Relaxed structures from a DFT study of these cases:
- an O vacancy with added F near the interface of SiO2 on GaN(1-100)
- an O vacancy near the interface of SiO2 on GaN(1-100)

They can include metastable forms and reference structures, such as a clean host or a free molecule. Learned potentials proposed many of the starting structures, and made any amorphous part.

A periodic cell (FGa80H4N80O70Si35, charge +1), relaxed in HSE06:
270
Lattice="12.7344 0 0 0 10.3688 0 -0.7418 0.9081 25.2844" pbc="T T T"
N 10.921 4.753 0.457
Ga 10.964 2.795 0.623
Ga 10.967 7.977 0.619
Ga 1.417 8.072 0.612
N 10.87 9.94 0.621
N 1.487 10.057 0.602
Ga 1.429 2.816 0.691
N 1.425 4.769 0.677
N 4.612 4.851 0.676
Ga 7.756 8.076 0.674
Ga 4.609 8.056 0.755
N 4.652 10.03 0.784
N 7.723 10.152 0.813
Ga 4.596 2.913 0.868
N 7.759 4.691 0.923
Ga 7.753 2.804 1.255
Ga 12.55 0.277 1.505
Ga 12.524 5.459 1.492
N 12.545 2.223 1.6
Ga 2.99 5.499 1.605
Ga 9.414 5.455 1.637
N 2.977 7.443 1.624
N 9.365 7.401 1.613
N 12.568 7.413 1.577
Ga 9.392 0.249 1.719
Ga 3.01 0.296 1.688
N 2.994 2.247 1.705
N 9.454 2.194 1.744
Ga 6.168 5.505 1.736
N 6.207 7.443 1.707
Ga 6.147 0.282 1.835
N 6.103 2.22 1.895
Ga 12.546 2.856 3.437
N 2.993 4.836 3.442
N 12.531 4.819 3.362
Ga 12.554 8.037 3.424
N 12.548 9.999 3.369
Ga 2.976 2.878 3.525
N 6.165 4.834 3.543
N 9.395 4.817 3.47
Ga 2.977 8.044 3.482
Ga 9.377 8.017 3.48
N 2.992 10 3.487
N 9.368 9.972 3.51
Ga 9.431 2.864 3.576
Ga 6.186 8.036 3.555
N 6.176 9.983 3.601
Ga 6.141 2.886 3.681
Ga 10.99 0.247 4.39
Ga 1.376 0.268 4.374
N 1.377 2.224 4.392
N 7.804 2.226 4.446
N 11.002 2.204 4.428
Ga 1.376 5.456 4.356
Ga 4.554 5.471 4.436
Ga 7.796 5.455 4.428
Ga 10.99 5.456 4.389
N 1.387 7.408 4.392
N 4.561 7.415 4.422
N 7.795 7.398 4.426
N 10.982 7.405 4.388
Ga 4.555 0.267 4.465
Ga 7.793 0.264 4.461
N 4.538 2.221 4.48
Ga 1.376 2.855 6.233
N 1.378 4.812 6.198
N 10.964 4.807 6.221
Ga 1.389 8.036 6.247
Ga 10.977 8.031 6.247
N 1.381 9.99 6.205
N 10.969 9.983 6.219
Ga 4.558 2.861 6.3
Ga 7.791 2.855 6.29
Ga 10.97 2.851 6.262
N 4.569 4.814 6.256
N 7.785 4.807 6.25
Ga 4.559 8.037 6.276
Ga 7.782 8.033 6.274
N 4.561 9.986 6.27
N 7.779 9.985 6.27
N 2.956 2.208 7.146
N -0.194 2.206 7.168
N 6.18 2.211 7.151
N 9.382 2.209 7.18
Ga -0.195 5.445 7.175
Ga 6.181 5.445 7.164
Ga 9.382 5.441 7.175
Ga 2.96 5.451 7.154
N -0.179 7.397 7.203
N 2.965 7.401 7.196
N 6.166 7.395 7.16
N 9.388 7.392 7.16
Ga -0.189 10.619 7.167
Ga 2.958 10.623 7.165
Ga 6.167 10.623 7.162
Ga 9.384 10.621 7.165
Ga -0.21 2.846 9.001
Ga 2.959 2.847 8.968
Ga 6.179 2.849 8.985
Ga 9.367 2.844 9.025
N -0.209 4.804 9.009
N 2.958 4.805 8.974
N 6.183 4.802 8.99
N 9.374 4.794 9.005
Ga 6.155 8.025 9.006
Ga 9.388 8.025 9
N -0.197 9.974 8.991
N 2.956 9.977 8.984
N 6.156 9.974 8.973
N 9.371 9.98 8.985
Ga -0.169 8.026 9.07
Ga 2.959 8.034 9.061
N 4.568 2.189 9.826
N 1.381 2.185 9.867
N 7.76 2.212 9.916
Ga 4.567 5.449 9.87
Ga 7.784 5.414 9.936
Ga 1.382 5.463 9.928
N 7.776 7.365 9.852
Ga 1.385 10.588 9.945
Ga 4.556 10.599 9.894
Ga 7.751 10.625 9.867
Ga 10.957 10.615 9.922
N 10.949 2.208 9.951
Ga 10.94 5.419 9.98
N 4.559 7.396 9.962
N 10.965 7.374 9.965
N 1.407 7.407 10.084
Ga 1.389 2.874 11.649
Ga 4.546 2.853 11.618
Ga 7.775 8.025 11.646
N 1.37 4.837 11.733
N 4.564 4.807 11.663
N 4.528 9.951 11.702
N 7.732 9.969 11.658
N 10.951 9.955 11.732
Ga 7.732 2.834 11.769
Ga 10.955 2.851 11.798
N 7.799 4.775 11.781
N 10.91 4.8 11.835
Ga 4.573 8.019 11.831
Ga 10.958 8.005 11.796
N 1.381 9.935 11.763
Ga 1.409 8.017 12.028
N 2.969 2.225 12.506
N 6.089 2.129 12.591
N 9.339 2.145 12.624
N -0.142 2.154 12.621
Ga 6.155 5.366 12.635
N 6.244 7.322 12.595
Ga 6.136 10.533 12.627
Ga 9.323 10.582 12.594
Ga 2.996 5.403 12.662
N 9.314 7.409 12.657
Ga -0.201 10.552 12.706
Ga 2.969 10.614 12.704
Ga -0.204 5.377 12.771
Ga 9.329 5.426 12.846
N -0.243 7.331 12.936
N 3.093 7.371 13.08
H 9.331 2.423 13.605
O 6.041 4.362 14.143
Si 2.962 2.841 14.159
Si 5.827 2.785 14.2
O 2.979 4.426 14.159
Si 6.345 7.958 14.24
O 6.065 9.526 14.151
O 9.146 9.769 14.184
H 2.894 10.282 14.186
Si 0.081 2.771 14.252
O -0.137 4.352 14.269
Si 9.191 8.177 14.257
O -0.256 9.623 14.281
Si 12.119 8.09 14.542
O 9.333 4.984 14.628
O 1.557 2.31 14.78
O 4.367 2.303 14.76
O 5.176 7.067 14.921
Si 3.604 7.49 14.856
O 7.799 7.605 14.884
O 10.573 7.741 14.941
O 11.657 1.954 15.023
O 6.921 2.028 15.094
O 3.668 8.916 15.662
O 2.754 6.479 15.78
O 0.093 7.441 15.829
Si 9.256 4.635 16.199
Si 11.321 2.271 16.564
Si 7.168 2.489 16.617
O 10.405 3.572 16.609
O 7.858 3.926 16.588
O 10.618 1.006 17.26
O 8.022 1.308 17.26
O -0.006 2.546 17.282
O 9.396 5.812 17.3
Si 3.822 9.133 17.274
O 5.777 2.595 17.419
Si 2.694 6.408 17.408
Si -0.023 7.535 17.453
O 2.664 10.208 17.633
O 0.237 9.094 17.802
O 1.172 6.553 17.933
O 3.572 7.666 17.922
O 3.323 5.07 18.045
O 5.195 9.619 18
Si 9.287 1.004 18.169
O 11.362 7.122 18.225
Si 1.386 9.903 18.579
Si 9.958 6.449 18.667
Si 0.395 2.417 18.833
O 9.13 9.93 18.802
Si 5.593 2.581 19.014
O 1.556 3.449 19.089
O 0.823 0.906 19.185
O 8.819 7.456 19.222
O 9.392 2.15 19.308
Si 2.983 4.084 19.282
O 4.066 2.904 19.369
O 5.985 1.152 19.646
O 6.553 3.748 19.619
Si 5.596 9.954 19.558
O 1.907 8.916 19.729
O 11.903 2.883 19.752
Si 8.525 8.896 19.861
O 10.21 5.489 19.977
O 6.922 9.126 20.04
Si 10.564 2.312 20.41
O 4.314 9.712 20.543
O 2.93 4.841 20.703
O 10.9 0.841 20.949
Si 3.007 8.796 20.889
O 3.623 7.326 21.038
Si 6.596 4.387 21.088
O 9.391 9.067 21.247
O 5.407 5.441 21.337
Si 9.657 4.936 21.398
O 8.025 5.056 21.426
O 10.058 3.372 21.515
Si 3.844 5.834 21.55
O 12.048 8.956 21.836
Si 10.693 9.869 21.806
F 6.316 3.152 22.048
O 2.088 9.135 22.175
O 10.295 5.681 22.736
Si 0.602 9.274 22.804
O 3.355 5.773 23.116
O 0.313 10.856 23.147
O 10.459 10.427 23.311
O 2.644 0.947 23.819
O 5.466 0.914 23.84
O 8.255 1.086 23.774
O 7.598 4.064 24.037
O 5.681 6.123 23.969
O 8.262 6.535 23.978
Si 9.887 6.446 24.114
O 0.612 8.419 24.175
Si 9.832 1.147 24.276
Si 1.103 1.308 24.258
Si 4.131 6.465 24.346
O 10.408 7.926 24.344
O 10.28 2.672 24.394
O 0.8 2.867 24.375
H 6.957 8.723 24.443
Si 6.875 1.347 24.489
Si 4.022 1.382 24.492
Si 7.078 5.628 24.486
O 3.908 8.037 24.474
O 4.066 2.968 24.59
O 6.794 3.089 24.724
H 0.715 6.018 24.998

A periodic cell (FGa80H4N80O70Si35, net moment 1 μB), relaxed in HSE06:
270
Lattice="12.7344 0 0 0 10.3688 0 -0.7418 0.9081 25.2844" pbc="T T T"
N 10.917 4.745 0.459
Ga 10.918 2.775 0.583
Ga 1.416 8.058 0.619
N 1.472 10.043 0.615
Ga 1.422 2.799 0.692
N 1.424 4.754 0.678
N 4.622 4.823 0.664
Ga 7.74 8.05 0.707
Ga 10.973 7.961 0.651
N 10.864 9.912 0.651
Ga 4.612 2.874 0.843
Ga 4.613 8.041 0.774
N 4.64 10.011 0.822
N 7.756 4.699 0.904
N 7.711 10.045 0.877
Ga 7.748 2.761 1.051
Ga 12.531 0.269 1.503
Ga 12.516 5.444 1.484
N 12.524 2.216 1.584
Ga 9.402 5.426 1.638
Ga 3.001 5.479 1.591
N 2.972 7.423 1.634
N 9.37 7.371 1.628
N 12.581 7.397 1.602
Ga 9.364 0.232 1.724
Ga 3.005 0.285 1.693
N 2.991 2.235 1.705
N 9.429 2.177 1.728
Ga 6.178 5.469 1.733
N 6.186 7.404 1.74
Ga 6.156 0.278 1.844
N 6.119 2.216 1.882
Ga 12.531 2.843 3.42
N 2.993 4.825 3.441
N 12.529 4.807 3.364
Ga 12.555 8.029 3.433
N 12.542 9.992 3.379
Ga 9.402 2.844 3.537
Ga 2.978 2.866 3.516
N 9.39 4.8 3.48
Ga 2.973 8.031 3.483
Ga 9.374 8.005 3.479
N 2.983 9.988 3.499
N 9.366 9.959 3.528
Ga 6.154 2.87 3.649
N 6.164 4.819 3.553
Ga 6.178 8.024 3.56
N 6.167 9.971 3.621
Ga 1.374 5.444 4.346
Ga 10.982 0.242 4.387
Ga 1.369 0.261 4.372
N 1.369 2.218 4.388
N 10.986 2.198 4.419
Ga 7.793 5.441 4.423
Ga 10.985 5.442 4.382
Ga 4.555 5.458 4.43
N 1.386 7.396 4.405
N 4.553 7.402 4.437
N 7.792 7.386 4.436
N 10.981 7.393 4.397
Ga 4.551 0.26 4.464
Ga 7.787 0.252 4.462
N 4.541 2.213 4.477
N 7.799 2.211 4.455
Ga 1.371 2.848 6.222
Ga 10.962 2.844 6.245
N 1.376 4.806 6.199
N 10.962 4.8 6.224
Ga 1.387 8.03 6.247
Ga 10.974 8.025 6.243
N 1.378 9.984 6.212
N 10.966 9.977 6.226
Ga 7.788 2.846 6.281
Ga 4.558 2.853 6.287
N 4.566 4.807 6.261
N 7.782 4.8 6.257
Ga 4.555 8.031 6.276
Ga 7.779 8.025 6.271
N 4.555 9.98 6.279
N 7.776 9.977 6.281
N 2.953 2.204 7.145
Ga 2.957 5.445 7.149
N -0.2 2.203 7.166
N 6.177 2.206 7.155
N 9.379 2.204 7.183
Ga -0.197 5.439 7.168
Ga 6.178 5.439 7.159
Ga 9.38 5.434 7.17
N -0.181 7.391 7.209
N 2.961 7.396 7.206
N 6.162 7.39 7.167
N 9.386 7.386 7.166
Ga -0.193 10.616 7.163
Ga 2.954 10.619 7.163
Ga 6.163 10.618 7.16
Ga 9.381 10.617 7.161
Ga -0.213 2.844 8.992
Ga 2.958 2.845 8.961
Ga 6.176 2.847 8.98
Ga 9.366 2.841 9.019
N -0.211 4.802 9.011
N 2.955 4.803 8.977
N 6.181 4.8 8.994
N 9.373 4.792 9.008
Ga 6.153 8.024 9.004
Ga 9.386 8.023 8.996
N -0.198 9.972 8.994
N 2.955 9.976 8.988
N 6.154 9.973 8.979
N 9.369 9.978 8.99
Ga -0.171 8.024 9.065
Ga 2.958 8.032 9.06
N 4.566 2.189 9.829
N 1.378 2.185 9.868
N 7.759 2.212 9.919
Ga 4.565 5.448 9.867
Ga 7.782 5.413 9.931
Ga 1.38 5.461 9.925
N 7.774 7.365 9.856
Ga 1.383 10.587 9.941
Ga 4.554 10.598 9.892
Ga 7.75 10.625 9.864
Ga 10.956 10.615 9.918
N 10.948 2.208 9.953
Ga 10.939 5.418 9.976
N 4.557 7.396 9.967
N 10.964 7.372 9.966
N 1.406 7.406 10.088
Ga 1.388 2.875 11.646
Ga 4.546 2.854 11.617
Ga 7.776 8.028 11.643
N 1.369 4.838 11.735
N 4.563 4.809 11.664
N 4.528 9.953 11.705
N 7.731 9.972 11.66
N 10.951 9.957 11.732
Ga 7.732 2.836 11.766
Ga 10.955 2.851 11.795
N 7.798 4.777 11.782
N 10.909 4.801 11.837
Ga 4.574 8.021 11.83
Ga 10.957 8.007 11.791
N 1.381 9.936 11.763
Ga 1.409 8.017 12.022
N 2.968 2.227 12.508
N 6.09 2.133 12.595
N 9.339 2.147 12.626
N -0.142 2.156 12.623
Ga 6.154 5.37 12.631
N 6.246 7.326 12.597
Ga 6.136 10.536 12.626
Ga 9.324 10.584 12.592
Ga 2.996 5.405 12.661
N 9.314 7.413 12.657
Ga -0.201 10.553 12.702
Ga 2.968 10.616 12.703
Ga -0.205 5.376 12.77
Ga 9.328 5.429 12.842
N -0.243 7.331 12.932
N 3.095 7.372 13.083
H 9.331 2.423 13.607
O 6.032 4.37 14.141
Si 2.962 2.844 14.158
Si 5.827 2.793 14.202
O 2.975 4.429 14.16
Si 6.35 7.964 14.24
O 6.071 9.532 14.153
O 9.151 9.773 14.184
H 2.891 10.289 14.186
Si 0.081 2.771 14.255
O -0.143 4.351 14.27
Si 9.196 8.181 14.255
O -0.253 9.625 14.277
Si 12.124 8.091 14.534
O 9.322 5.006 14.629
O 1.559 2.313 14.784
O 4.367 2.307 14.761
O 5.183 7.074 14.924
Si 3.609 7.493 14.858
O 7.803 7.612 14.886
O 10.579 7.745 14.94
O 11.668 1.945 15.031
O 6.926 2.052 15.102
O 3.672 8.921 15.658
O 2.768 6.48 15.787
O 0.109 7.439 15.813
Si 9.243 4.651 16.199
Si 11.309 2.272 16.566
Si 7.164 2.523 16.626
O 10.361 3.547 16.58
O 7.828 3.975 16.591
O 10.625 1.004 17.272
O 8.041 1.358 17.262
O -0.035 2.592 17.296
O 9.432 5.813 17.305
Si 3.838 9.147 17.269
O 5.77 2.599 17.424
Si 2.708 6.419 17.417
Si -0.004 7.559 17.436
O 2.691 10.233 17.626
O 0.266 9.121 17.756
O 1.183 6.573 17.929
O 3.584 7.681 17.92
O 5.216 9.624 17.989
O 3.335 5.087 18.062
Si 9.293 1.036 18.184
O 11.376 7.166 18.202
Si 1.402 9.927 18.559
Si 9.985 6.477 18.666
Si 0.389 2.442 18.841
O 9.111 9.97 18.819
Si 5.586 2.584 19.023
O 1.552 3.477 19.074
O 0.829 0.927 19.159
O 8.835 7.485 19.189
O 9.413 2.193 19.307
Si 2.987 4.088 19.291
O 4.051 2.89 19.358
O 5.985 1.152 19.646
O 6.534 3.756 19.618
Si 5.602 9.953 19.557
O 1.906 8.931 19.705
O 11.919 2.891 19.793
Si 8.53 8.909 19.865
O 10.27 5.546 19.983
O 6.924 9.122 20.04
Si 10.561 2.347 20.441
O 4.311 9.701 20.524
O 2.939 4.826 20.718
Si 2.998 8.796 20.874
O 10.865 0.87 20.98
O 3.591 7.317 21.012
Si 6.618 4.435 21.076
O 9.404 9.065 21.241
O 8.035 5.164 21.293
O 5.412 5.475 21.307
Si 9.653 5.001 21.392
O 10.047 3.433 21.511
Si 3.851 5.84 21.552
O 12.055 8.97 21.82
Si 10.695 9.877 21.822
F 6.406 3.227 22.068
O 2.08 9.143 22.151
O 10.243 5.751 22.738
Si 0.604 9.282 22.804
O 3.384 5.775 23.115
O 0.305 10.861 23.142
O 10.47 10.396 23.33
O 8.218 0.895 23.839
O 2.627 0.868 23.851
O 7.942 4.429 23.931
O 5.43 11.14 23.88
O 5.716 6.182 23.953
Si 9.887 6.503 24.141
O 8.284 6.827 24.08
O 0.643 8.427 24.171
Si 9.782 1.084 24.298
Si 1.1 1.286 24.273
Si 4.163 6.466 24.349
O 10.24 2.609 24.386
O 0.805 2.848 24.377
O 10.555 7.921 24.391
Si 4.018 1.32 24.504
Si 6.835 1.286 24.542
Si 7.152 5.757 24.464
O 3.882 8.027 24.49
H 6.839 8.688 24.49
O 3.993 2.91 24.568
O 6.726 2.878 24.73
H 0.714 6 24.998

A periodic cell (FGa80H4N80O70Si35, charge -1), relaxed in HSE06:
270
Lattice="12.7344 0 0 0 10.3688 0 -0.7418 0.9081 25.2844" pbc="T T T"
N 10.914 4.669 0.417
Ga 10.914 2.695 0.611
N 4.574 4.808 0.628
Ga 1.407 8.033 0.613
N 1.479 10.023 0.623
Ga 1.419 2.776 0.713
N 7.721 4.538 0.686
N 1.408 4.727 0.685
Ga 10.936 7.902 0.684
Ga 7.754 8.084 0.699
N 10.893 9.854 0.701
Ga 4.613 2.851 0.816
Ga 4.579 8.031 0.815
N 4.641 9.983 0.842
Ga 7.747 2.598 0.932
N 7.738 9.89 1.146
Ga 12.535 0.215 1.523
Ga 9.334 5.329 1.534
Ga 12.49 5.403 1.475
N 12.527 2.167 1.593
Ga 6.194 5.395 1.636
Ga 2.984 5.464 1.598
N 9.37 7.26 1.644
N 12.573 7.352 1.598
Ga 3.016 0.257 1.702
N 9.425 2.123 1.734
N 2.998 2.21 1.699
N 6.158 7.321 1.695
N 2.93 7.404 1.677
Ga 6.202 0.214 1.836
Ga 9.337 0.162 1.752
N 6.123 2.169 1.835
Ga 12.523 2.808 3.424
N 9.358 4.745 3.422
N 2.983 4.795 3.441
N 12.517 4.77 3.358
Ga 12.545 7.988 3.43
N 12.553 9.953 3.402
Ga 2.983 2.839 3.51
Ga 9.383 2.792 3.518
N 6.166 4.772 3.492
Ga 2.959 8.007 3.504
Ga 6.175 7.992 3.507
Ga 9.361 7.962 3.456
N 2.977 9.964 3.515
Ga 6.167 2.821 3.598
N 9.406 9.909 3.596
N 6.13 9.931 3.662
Ga 1.364 5.416 4.338
Ga 10.951 5.404 4.339
Ga 1.371 0.235 4.379
Ga 7.783 0.192 4.439
Ga 10.992 0.209 4.406
N 1.371 2.193 4.39
N 10.98 2.168 4.423
Ga 4.568 5.428 4.392
Ga 7.78 5.405 4.378
N 7.775 7.347 4.423
N 10.974 7.349 4.399
N 1.371 7.365 4.422
N 4.552 7.369 4.431
Ga 4.547 0.233 4.473
N 4.548 2.191 4.466
N 7.789 2.161 4.451
Ga 1.374 2.828 6.218
Ga 10.954 2.822 6.236
N 1.375 4.783 6.198
N 4.57 4.787 6.242
N 7.774 4.772 6.233
N 10.95 4.777 6.205
Ga 1.383 8.009 6.25
Ga 7.77 8 6.246
Ga 10.968 7.998 6.229
N 1.381 9.965 6.228
Ga 4.565 2.834 6.27
Ga 7.78 2.816 6.26
Ga 4.558 8.009 6.259
N 7.771 9.95 6.288
N 4.547 9.958 6.298
N 10.976 9.952 6.255
Ga -0.206 5.42 7.143
Ga 2.963 5.427 7.131
Ga 6.178 5.42 7.14
Ga 9.368 5.413 7.144
N -0.201 2.187 7.165
N 2.961 2.191 7.151
N 6.175 2.187 7.164
N 9.37 2.184 7.185
N -0.186 7.371 7.211
N 2.963 7.378 7.207
N 6.16 7.37 7.167
N 9.377 7.364 7.158
Ga -0.189 10.599 7.168
Ga 2.957 10.604 7.168
Ga 6.163 10.597 7.155
Ga 9.376 10.594 7.152
Ga -0.212 2.835 8.982
Ga 2.968 2.836 8.963
Ga 6.177 2.837 8.98
Ga 9.357 2.831 9.012
N -0.21 4.792 8.996
N 2.962 4.794 8.972
N 6.181 4.791 8.989
N 9.366 4.782 8.996
Ga 6.154 8.014 8.994
Ga 9.381 8.013 8.979
N -0.192 9.963 9.005
N 2.961 9.968 9.002
N 6.154 9.963 8.987
N 9.365 9.969 8.994
Ga -0.17 8.014 9.053
Ga 2.965 8.023 9.052
N 1.38 2.18 9.868
N 4.574 2.185 9.857
N 7.753 2.21 9.942
N 10.945 2.202 9.946
Ga 4.568 5.441 9.862
Ga 7.78 5.406 9.922
Ga 10.939 5.413 9.947
Ga 1.381 5.455 9.905
N 7.774 7.359 9.857
Ga 1.389 10.583 9.94
Ga 4.56 10.593 9.9
Ga 7.748 10.622 9.864
Ga 10.955 10.61 9.906
N 4.56 7.391 9.975
N 10.962 7.367 9.953
N 1.41 7.4 10.083
Ga 1.387 2.877 11.64
Ga 4.56 2.852 11.646
Ga 7.779 8.039 11.634
N 1.371 4.839 11.72
N 4.569 4.808 11.668
N 4.538 9.962 11.723
N 7.73 9.982 11.667
N 10.955 9.96 11.725
Ga 7.727 2.837 11.793
Ga 10.952 2.853 11.778
N 7.798 4.78 11.787
N 10.916 4.802 11.807
Ga 4.582 8.027 11.832
Ga 10.963 8.012 11.768
N 1.392 9.938 11.765
Ga 1.418 8.018 12.007
N 2.964 2.236 12.518
N -0.151 2.157 12.622
N 9.345 2.152 12.635
Ga 2.996 5.415 12.649
Ga 6.156 5.382 12.631
N 6.256 7.337 12.601
N 9.324 7.429 12.642
Ga 6.142 10.548 12.65
Ga 9.331 10.587 12.585
N 6.099 2.144 12.687
Ga -0.204 5.379 12.747
Ga -0.196 10.556 12.687
Ga 2.97 10.622 12.712
Ga 9.347 5.449 12.803
N -0.236 7.335 12.909
N 3.108 7.375 13.093
H 9.361 2.423 13.617
Si 0.062 2.776 14.249
Si 2.925 2.868 14.159
O 6.001 4.411 14.158
O 2.922 4.452 14.153
Si 6.373 7.969 14.243
Si 9.216 8.187 14.244
O 6.099 9.539 14.173
O 9.161 9.779 14.181
H 2.891 10.301 14.196
Si 5.783 2.839 14.287
O -0.161 4.356 14.251
O -0.238 9.633 14.263
Si 12.145 8.096 14.507
O 9.446 5.07 14.589
O 1.535 2.318 14.784
O 4.309 2.354 14.806
O 5.209 7.083 14.933
Si 3.634 7.495 14.868
O 7.828 7.61 14.88
O 10.603 7.765 14.928
O 11.677 1.958 15.072
O 6.755 2.157 15.344
O 3.699 8.931 15.659
O 2.824 6.482 15.823
O 0.153 7.434 15.767
Si 9.343 4.752 16.16
O 7.892 4.159 16.514
Si 11.369 2.352 16.602
O 10.378 3.59 16.581
Si 7.251 2.72 16.772
O 8.214 1.516 17.176
O 0.021 2.793 17.284
O 9.588 5.913 17.253
Si 3.89 9.187 17.264
O 10.762 1.096 17.405
Si 0.074 7.648 17.382
Si 2.755 6.456 17.454
O 0.374 9.223 17.593
O 2.783 10.32 17.604
O 6.153 2.963 17.902
O 1.223 6.647 17.93
O 3.615 7.736 17.941
O 5.273 9.65 17.984
O 3.372 5.128 18.119
Si 9.354 1.121 18.204
O 11.453 7.342 18.178
Si 1.442 10.046 18.468
Si 10.097 6.586 18.627
Si 0.416 2.57 18.833
O 9.067 10.051 18.791
O 0.853 1.042 19.046
O 8.916 7.556 19.142
O 1.575 3.582 19.183
O 9.397 2.263 19.343
O 4.063 2.825 19.304
Si 3.069 4.082 19.327
Si 5.661 2.639 19.399
Si 5.619 9.924 19.574
O 5.998 1.11 19.743
O 1.848 9.075 19.662
O 11.918 2.946 19.776
Si 8.554 8.955 19.841
O 10.436 5.649 19.924
O 6.942 9.084 20.027
Si 10.566 2.417 20.456
O 6.312 3.639 20.489
O 4.314 9.619 20.507
O 3.202 4.733 20.782
Si 2.914 8.84 20.831
O 3.28 7.291 20.9
O 10.863 0.947 21.007
O 8.17 5.393 21.124
O 5.495 5.981 21.212
O 9.417 9.131 21.213
Si 9.762 5.128 21.317
O 10.067 3.544 21.483
Si 6.672 4.883 21.455
Si 3.899 5.967 21.516
O 12.056 9.024 21.778
Si 10.701 9.933 21.826
O 2.053 9.209 22.132
F 6.979 1.798 22.221
O 10.37 5.79 22.694
Si 0.579 9.321 22.798
O 6.663 4.684 23.068
O 3.486 5.824 23.082
O 0.311 10.899 23.139
O 10.52 10.4 23.347
Si 6.871 1.453 23.764
O 2.636 0.884 23.882
O 8.281 6.515 23.937
O 5.411 11.068 23.852
O 8.218 10.959 23.99
Si 9.884 6.437 24.116
O 5.637 6.767 24.146
O 0.56 8.446 24.148
Si 6.897 5.785 24.237
Si 1.109 1.287 24.293
Si 9.743 0.986 24.365
O 10.095 2.551 24.394
O 0.802 2.849 24.39
Si 4.047 6.601 24.375
O 10.43 7.897 24.393
Si 4.054 1.277 24.528
O 3.491 8.08 24.53
H 7.06 8.619 24.507
O 6.973 2.779 24.6
O 4.088 2.874 24.558
H 0.698 5.96 25.002
